Calculated properties

Cu2RhFe [I-4m2], osmium-on-iron substitution (Os_Fe), 1 of 8 replaced by PBEsol -> density of states within about 0.4 eV of the Fermi level 0.719 states/eV per atom, spin polarisation near the Fermi level -22.83 %, net spin moment of the cell 24.97 μB, largest spin moment on one atom 3.021 μB
CoCuAl6 [Pmmm], neutral Co vacancy, 32-atom cell by TM -> density of states within about 0.4 eV of the Fermi level 0.430 states/eV per atom
NiSe [P-3m1], sheet, 2 layers by rVV10 -> cleavage energy 0.49 J/m2
TiCuO3 [P-1] by LDA -> largest spin moment on one atom 0.000 μB